Calculated properties

Q: What does hybrid DFT (HSE06) give for Bi₂NiAlO₆ (R3, rhombohedral)?
A: The calculated least direct gap is 1.18 eV and the calculated band gap with spin-orbit coupling is 0.93 eV.